| Crystal | Symmetry | Functional | Imaginary part of the film's refractive index at 365 nm | Re(ñ) of the film at 365 nm |
|---|---|---|---|---|
| half-Heusler LiInGe | F-43m, #216 | r2SCAN, with independent particles | 3.48 | 4.02 |